Simulation summary

r2SCAN+rVV10 with HSE06 band edges run on ordered AlSb0.75As0.25 [P-43m], iron-for-aluminum substitution, atomically ordered alloy, each species in equilibrium with its pure elemental phase (remark: not checked against measurements) finished: ΔHf (EF = E_VBM + Eg/2) = 1.83 eV, most stable charge state with the Fermi level at midgap = 0.00 e
r2SCAN+rVV10 run on α-In2Se3-type In2Te3 monolayer, in a form that is polar, but stacked as AbBaC, on the polar form's lattice (remark: not checked against measurements) finished: total-energy difference E − E(polar) = 11.12 meV per 5-atom cell
r²SCAN run on Mn substituting for Si at the coincidence interface of tetragonal MoSi2(110) with Ta-terminated WC-type TaN(0001), substituting for Si 1.0 Å from the interface plane, one solute atom per 0.71 nm², matched at 4:9 surface cells, rotated by 0.1°, TaN strained by 2.8% and 2.5% (remark: not checked against measurements; an idealized interface, with no sites tried inside the TaN) finished: solute segregation energy, referenced to a substitutional site in bulk MoSi2 (negative values favour segregation) = -1.11 eV
RPBE on r2SCAN geometries run on interstitially incorporated Sb in amorphous TaB2, largest interstitial voids as initial sites, relaxed, arithmetic mean over sites (remark: not checked against measurements; a learned potential made the glass) finished: solution energy with respect to elemental bulk Sb = 3.62 eV
r2SCAN+rVV10 run on initially bare hexagonal La2O3(0001), after adsorbing 0.8 HBr per nm², 1.20 nm² cell (remark: from a provisional projection) finished: ⟨ICOHP⟩ of H–O bonds, added H bound to 1 O = -9.28 eV, mean hydrogen–oxygen bond order (ICOBI) for added hydrogen bound to 1 O = 0.79
PBEsol on r2SCAN geometries run on AlSc [Pm-3m], gold-for-scandium substitution, chemical potentials bounded by the elemental phases or spontaneous vacancy formation, competing compounds not considered (remark: not checked against measurements) finished: defect formation energy of dissolved Au, Sc-rich chemical potentials, bulk Au reference = 0.28 eV, defect formation energy of dissolved Au, Al-rich chemical potentials, bulk Au reference = -0.65 eV
HISS run on β-trisilicon tetranitride [P63/m], technetium-for-silicon substitution, total magnetic moment 3 μB for q = -4 and 2 μB for q = -5 (remark: one charge is never the lowest (negative U); an unsure charge correction) finished: generalized coordinate change ΔQ, charge states -4/-5 = 1.09 amu^½ Å, peak atomic displacement for the -4/-5 charge-state pair = 0.07 Å
r2SCAN+rVV10 run on amorphous SiO2 with 1.4 free OH groups per square nanometre, ligand transfer O* + CH3COCl → O-CO(CH3)* + Cl*, which hands Cl to a top Si atom (originally bonded to 4 O), 1.45 nm² slab cell (remark: one patch of a glass that a learned potential made; the site is in a strained three-membered ring; the surface is metastable, as it has a lower form) finished: d(Cl–Si) of the new bond in the product = 2.07 Å, d(C–O) of the new bond in the product = 1.36 Å
r²SCAN run on monoclinic zirconium(IV) oxide [P21/c], silicon–gallium complex (Si_Zr–Ga_Zr), charge -1, C1 symmetry, local vibrational mode: the 3rd highest of 3 (remark: may lie within the host's longitudinal optical band) finished: fractional contribution of the defect's silicon atom to the kinetic energy of the mode = 0.26, modal KE fraction (O neighbour, 1.65 Å from defect Si) = 0.23, fraction of the mode's kinetic energy on an O atom 1.66 Å from the defect's Si (larger fraction of 2 such atoms) = 0.21, mode kinetic energy fraction on O at 1.66 Å from the defect Si atom (lower value of 2 such neighbors) = 0.20, modal KE fraction (O neighbour, 1.67 Å from defect Si) = 0.03
r²SCAN run on amorphous indium zinc oxide with an atomic In:Zn ratio of 2:1, O atom (bonded to 4 In; 2.70 Å from the defect) at an O vacancy holding one H (charge -1; as H on metal; the missing O was bonded to 3 In and 1 Zn; nearest metals In at 1.8 Å, In at 2.3 Å, Zn at 2.7 Å, In at 3.7 Å and In at 3.8 Å) (remark: such values missed their lab check; a learned potential made the glass; it may ionize in a larger cell; metals trap two of the electrons, and in HSE06 such forms are almost never as stable as charge +1) finished: ¹⁷O QCC (C_Q) = 2.04 MHz, η (EFG) = 0.45
GGA-PBEsol run on clean ZnO(10-10) (wurtzite), band of the Mo-O stretch of O bonded to Mo (one mode per cell) at the reacting site after the step MoO2Cl2 → MoO2Cl* + Cl*, 1.3 nm² per periodic cell (remark: not checked against measurements; the product may have lower forms; rough, from few k-points) finished: sum of the two in-plane components of the infrared intensity per cell = 27 km/mol
binary-encounter-Bethe (BEB) theory on G0W0 levels//ωB97X-D3(BJ) run on gaseous La(NH2)3, name: triamidolanthanum (remark: not checked against measurements) finished: electron collisional ionisation rate coefficient in a Maxwellian plasma with kT_e = 2 eV = 9.7e-16 m³/s, electron collisional ionisation rate coefficient in a Maxwellian plasma with kT_e = 3 eV = 6e-15 m³/s, electron collisional ionisation rate coefficient in a Maxwellian plasma with kT_e = 5 eV = 3e-14 m³/s, electron collisional ionisation rate coefficient in a Maxwellian plasma with kT_e = 10 eV = 1.3e-13 m³/s
r2SCAN ΔSCF on r2SCAN+rVV10 geometries run on (0001) face of alpha-phase Al2O3, hydroxylated to 5.1 terminally bound and 5.1 bridge-bonded OH per nm², Zr atom (in C9H17N2Zr; bonded to 2 N and 5 C, and to O of the surface) of the adsorbed product of the step O-H* + ZrCp(NMe2)3 → O-Zr(C5H5)(NMe2)2* + HNMe2, areal coverage of 0.73 per square nanometer (remark: its lab check passed, but had no case like this; its calibration, in a metal, may not carry over; the product may have lower forms; less sure for a transition metal in a compound) finished: Zr 3d5/2 binding energy (referenced to the vacuum level of the adsorbate-free surface, calibrated to one measured line) = 186.89 eV
r²SCAN run on one carbon atom introduced into the amorphous Ta2N structure, in one cell, at the most stable site, with nearby atoms Ta 2.18, Ta 2.21, Ta 2.29, Ta 2.41, Ta 2.43, Ta 2.53, Ta 2.73 Å away, without zero-point energy (remark: not checked against measurements; a most stable site has a host atom moved to another place, and a lower one may have been missed; a learned potential made the glass) finished: E_sol per atom at the most stable site, diamond reference = -1.36 eV
B3LYP-D4/C-PCM run on first reaction intermediate in the hydrolytic scission of the Si–O linkage of Si(OH)F2–OSiH3 (modelling SiO2) by H2O in water, 2 further explicit waters, in pure water, associative path; at this point: adduct finished: Si-O bond distance (bond to the leaving group) = 1.659 Å
r2SCAN+rVV10 run on bilayer of MoSiGeN4 (N-Si-N-Mo-N-Ge-N from the bottom) on MoSi2N4 with its upper layer shifted 7/12 of the cell's long diagonal from AbBcBbA AcCbCcA stacking, sites lettered from the bottom, anions in capitals, strained to a common lattice, AbBcBbA BaAcAaB is at 1/3 (remark: not checked against measurements) finished: energy relative to AbBcBbA BaAcAaB stacking = 44.32 meV per unit cell, d_int (distance between the layers' facing atomic planes) = 3.131 Å, electrostatic potential of the top vacuum region relative to the bottom one = -580.6 mV
HSE run on Al_Si near the SiO2/Al0.25Ga0.75N polar-face interfaces, 5.9 Å into the a-SiO2 layer from interface 1 with the (0001) metal face of Al0.25Ga0.75N, bonded to 4 O (remark: one site in one model; involves a charge at which the stack's own anions bond to each other; this method missed its lab check) finished: effective U for charge state 0 = 0.53 eV
r²SCAN run on amorphous gallium zinc oxide with an atomic Ga:Zn ratio of 2:1, O atom (bonded to 3 Ga; 3.35 Å from the defect) at an O vacancy (charge 0; the missing O was bonded to 2 Ga and 1 Zn; nearest metals Ga at 1.7 Å, Zn at 1.7 Å, Ga at 2.4 Å, Ga at 3.2 Å and Ga at 3.5 Å) (remark: not checked against measurements; a learned potential made the glass; with the core hole its sign may differ) finished: O 1s binding energy shift without final-state effects, relative to the O average in the defect-free film = 0.21 eV, change in the atom's initial-state O 1s binding energy on introducing the defect = -0.33 eV
r²SCAN run on amorphous gallium zinc oxide with an atomic Ga:Zn ratio of 5:1, Ga atom (bonded to 4 O at 1.82 to 1.87 Å) (the lower in coupling of 2 such), pristine, quenched model 8 (remark: such values missed their lab check; a learned potential made the glass) finished: C_Q(⁷¹Ga) = -12.7 MHz, η (EFG) = 0.36
HISS run on oxygen interstitial near the heterointerface of an amorphous HfO2 film on amorphous InGaZn4O7, d = 1.0 Å from interface 2 into a-InGaZn4O7, bonding: 2 O (q = +2), 2 Hf + 1 Zn (q = -2) (remark: one site in one model; a metastable level in HSE06; includes a wider rearrangement of the stack; not converged with the cell's size; its depth differs with its charge; the same calculation in HSE06 missed its lab check) finished: -1/-2 CTL referenced to the VBM of amorphous InGaZn4O7 = 1.84 eV
r²SCAN run on a-InGaZnO (In:Ga:Zn = 4:1:1), In atom (bonded to 5 O; 2.48 Å from the defect) at interstitial H (charge -1; as H on metal; nearest metals Ga at 1.6 Å, Zn at 1.8 Å, In at 2.5 Å, Zn at 2.7 Å and Ga at 3.1 Å) (remark: such values missed their lab check, which had only other elements; a learned potential made the glass; usually not the lowest form at this charge; includes a lasting rearrangement of the glass; the sign means little, as η is near 1) finished: ¹¹⁵In quadrupole coupling C_Q (eQV_zz/h) = 235 MHz, η (EFG) = 0.98
r²SCAN run on an N vacancy with added F near the interface of Si3N4 on the polar faces of GaN, 1.5 Å into the amorphous Si3N4 from interface 1, the Ga face, (0001), of GaN against Si3N4 (remark: one site in one model; the defect moves or rebonds away from this site; not checked against measurements) finished: binding energy of F relative to an interstitial F 4.7 Å into the amorphous Si3N4, EF at the valence-band maximum of GaN (positive = bound) = 3.86 eV, F binding energy (positive if bound) relative to interstitial F 4.7 Å into amorphous Si3N4, Fermi level at mid-gap of GaN = 1.94 eV, Eb,F (positive if bound) w.r.t. interstitial F 4.7 Å into amorphous Si3N4 at EF = EC(GaN) = 0.55 eV
r²SCAN run on N vacancy with added 2 F near the interface of pseudomorphic Al0.25Ga0.75N on GaN(0001), 1.0 Å into the Al0.25Ga0.75N from interface 1, the Ga face, (0001), of GaN against Al0.25Ga0.75N (remark: one site in one model; not checked against measurements) finished: binding energy (positive if bound) relative to 2 separate atoms of interstitial F 4.5 Å into the Al0.25Ga0.75N (Fermi level at the VBM of GaN) = 8.98 eV, binding energy (positive if bound) relative to 2 separate atoms of interstitial F 4.5 Å into the Al0.25Ga0.75N (Fermi level at mid-gap of GaN) = 6.61 eV, binding energy (positive if bound) relative to 2 separate atoms of interstitial F 4.5 Å into the Al0.25Ga0.75N (Fermi level at the CBM of GaN) = 4.25 eV
HSE06-D3(BJ) on r2SCAN+rVV10 geometries run on single H2O on free-standing 1L h-BN (one molecule) with a 13-atom vacancy of the three hexagons about one B, each of the 9 rim atoms bonded to one H, at the physisorption minimum finished: calculated electronic bandgap at the Gamma point (periodic sheet, 92 atoms) = 5.29 eV
rev-vdW-DF2 run on otherwise H-passivated (110) surface of Si, band of the antisymmetric B-Cl stretch of Cl bonded to B (one mode per cell) at the reacting site after the step BCl3(g) → BCl2* + Cl* (at two bonded surface atoms (bare Si and bare Si)), 1.3 nm² per periodic cell (remark: not checked against measurements; the product may have lower forms) finished: IR band intensity per simulation cell (electric field along the surface normal) = 1.0 km/mol
r2SCAN+rVV10 run on an adatom of Pd on free-standing monolayer 1T-SnSe2 (remark: depends on the cell's size; the adatom has sunk in, nearly as a split interstitial; such values missed their lab check) finished: (+2/+1) charge transition level above the VBM = -0.52 eV, (+2/+1) charge transition level below the CBM = 1.63 eV, (+2/+1) transition level referenced to vacuum = -6.86 eV
r2SCAN+rVV10//rev-vdW-DF2 run on reaction ZrCpCl2* + AlH3Cl* → ZrHCpCl2* + AlH2Cl* on Al-terminated D023-ZrAl3(110) (remark: this method puts whole depositions too far uphill) finished: ΔEr (each adsorbed species calculated separately) = -0.55 eV
LAK on r2SCAN geometries run on amorphous indium gallium oxide with an atomic In:Ga ratio of 3:1, O atom (bonded to 3 In; 3.32 Å from the defect) at an O vacancy holding two H (charge +2; as one H on metal and a hydroxyl; the missing O was bonded to 2 In and 2 Ga; nearest metals Ga at 1.8 Å, In at 2.4 Å, Ga at 2.4 Å, In at 2.4 Å and Ga at 3.4 Å) (remark: such values missed their lab check; a learned potential made the glass; the sign means little, as η is near 1) finished: ¹⁷O QCC (C_Q) = 3.52 MHz
r²SCAN run on AlSb (aluminium antimonide) [F-43m], Cu_i at the Sb-terminated core of the 30° Shockley partial, Burgers vector 1/6⟨112⟩, line along ⟨110⟩, glide plane (111), core structure: glide set, with its core atoms paired along the line, one defect per 17.5 Å of line (remark: this method missed its lab check in Si; the clean core has a lower form, which was corrected for; includes the potential of a charged line, which depends on the cell) finished: defect–dislocation binding energy at EF = EV + 0.14 eV, positive for attraction = 0.10 eV, defect–dislocation binding energy at EF = EV + 0.78 eV, positive for attraction = 1.38 eV
GGA-PBEsol run on Al(111) (clean), band of the symmetric Si-C stretch of CH3 bonded to Si (one mode per cell) at the reacting site after the step SiMe3* → SiMe2* + Me* (earlier: SiMe3(NMe2) dissociates at its bond to NMe2), 1.1 nm² per periodic cell (remark: the product may have lower forms) finished: average length of the stretching bonds = 1.921 Å
transition-state theory with Eckart tunneling on CCSD(T)//ωB97X-D3(BJ) run on the gas-phase protolysis SiCl(CH3)3 + CH3CH2OH → SiCl(CH3)2(OCH2CH3) + CH4 (remark: the same calculation in ωB97M-V missed its lab check on rates) finished: log₁₀[k∞(100 °C)/(cm³ molec⁻¹ s⁻¹)] = -37.3, log₁₀[k∞(200 °C)/(cm³ molec⁻¹ s⁻¹)] = -32.6, log₁₀[k∞(300 °C)/(cm³ molec⁻¹ s⁻¹)] = -29.6, log₁₀[k∞(400 °C)/(cm³ molec⁻¹ s⁻¹)] = -27.4
rev-vdW-DF2 run on one zinc atom adsorbed on a 1T-phase HfS2 monolayer (remark: the same calculation in r2SCAN+rVV10 missed its lab check on metal adatoms) finished: adatom binding energy relative to the free atom (negative = bound) = -0.165 eV